PtPdGe2 (space group Pmc21)
functional: PBEsol
atomic volume: 16.0 Å^3/atom